Calculated properties

| formula | space group | case | lab value | functional | remark | result |
|---|---|---|---|---|---|---|
| In4Au3P7 | R3m | - | - | PBE+D3(BJ) | - | calculated band gap E_g 0.00 eV |
| MgCd3S4 | Amm2 | -3% uniaxial strain along [001] | - | PBE | - | longest Mg bond length in the first coordination shell 2.486 Å; mean transverse normal strain 1.243 % |
| MnFe₃ | C2/m | - | - | PBE | - | DOS within ~0.4 eV of E_F 1.157 states/eV per atom; highest spin magnetic moment among all atomic sites 1.863 μ_B |
| cubic cadmium titanate | - | - | CdTiO3 (α): formation enthalpy = -294.42 kcal/mol (298 K) | r2SCAN | doubtful: it includes the strain energy of another functional's geometry | formation energy per atom -2.38 eV per atom |
| Cu3Au-type AuAg₃ | - | - | - | PBEsol | - | bulk modulus B_0 133 GPa |
| MoSSe | P-6m2 | +2% [11-20] uniaxial strain | - | rev-vdW-DF2 | - | hole eff. mass (directional harmonic avg.) 0.810 m0; energy relative to the unstrained structure 4.007 meV atom⁻¹; uniaxial tensile stress (negative in compression) 3.421 GPa |
| GeBiSbTe4 | R-3m | +2% uniaxial strain along [1-100] | - | LDA | doubtful: the gap is so narrow that the bands may be inverted | m_e* 0.12 m0 |
| SOD-magnesium oxide | - | biaxially strained by -2% in the (001) plane | - | PET-OMAD-S (machine-learned potential) | - | energy relative to the unstrained structure 7.659 meV atom⁻¹; mean biaxial stress (tension positive) -4.296 GPa |
| Li₂H₆SeSO₁₀ | P1 | biaxially strained by +1.6% in the (010) plane | - | r2SCAN+D3(BJ)-ATM | doubtful: this method may have relaxed the cell to another structure than the given one | hole eff. mass (directional harmonic avg.) 4.381 m0; energy relative to the unstrained structure 0.986 meV atom⁻¹; mean biaxial stress (tension positive) 1.030 GPa |
| NaLiNbO₂ | Cm | at the lattice parameters of NaLiVO₂ | - | PBE | - | calculated band gap E_g 0.00 eV |
| Zr₃InN₄ | Pm-3m | - | - | PBE | - | lowest q = 0 optical phonon frequency ν_opt (minus sign if imaginary) 134.0 cm-1 |
| Co₃Ni₂Cu | P-3m1 | - | - | PBE | - | cell length a 2.494 Å; lattice parameter c 12.28 Å; mass per unit volume 8.979 g/cc; mean nearest-neighbor separation 2.484 Å |
| ordered Ta₀.₅Nb₂.₅CN₂ | C2/m | biaxially strained by -0.8% in the (010) plane | - | PET-OMAD-S (machine-learned potential) | - | energy relative to the unstrained structure 2.063 meV atom⁻¹; mean biaxial stress (tension positive) -3.968 GPa |
| ordered Ge₀.₅Si₀.₅P₀.₅As₀.₅ | R3m | - | - | LDA | - | DOS within ~0.2 eV of E_F 0.285 states/eV per atom; mean Fermi speed 10.42 10⁵ m/s |
| InGa3Se3S | P3m1 | +1.5% biaxial strain in the (0001) plane | - | PET-OMAD-S+D3(BJ) (machine-learned potential) | - | average volume per atom 23.7 Å³/atom |
| Mn₃SO₆ | R3 | - | - | PBE | doubtful: it includes the strain energy of another functional's geometry | formation energy per atom -1.15 eV per atom |